Calculated properties

formula  space group  case  functional  result
CdCu2GeS2Se2  Fmm2  -3.6% biaxial (001) strain at constant perpendicular cell length  CAM-B3LYP  calculated band gap 4.1 eV
Pd2Cl5F3  Cm  -  r2SCAN meta-GGA  lattice parameter a 9.582 Å; unit cell dimension b 7.724 Å; cell length c 7.008 Å; crystallographic density Dx 3.848 g/cm³; average nearest-neighbor distance ⟨dNN⟩ 2.115 Å; cell angle beta (conventional cell) 131.9 deg